* CrMoNi6 in P21/m, No. 11, 2/2 superlattice: PBE (remark: not the ground state) average distance between Mo and its 12 nearest neighbours 2.548 angstrom, average distance between Cr and its 12 nearest neighbours 2.521 angstrom